{"compound": "BaGe₂F₆", "space_group": "C2/c", "method": "r2SCAN", "elastic stiffness C11 [GPa]": 52.3, "elastic stiffness C12 [GPa]": 16.5, "elastic stiffness C13 [GPa]": 14.6, "elastic stiffness C22 [GPa]": 27.9, "elastic stiffness C23 [GPa]": 24.6, "elastic stiffness C33 [GPa]": 55.8}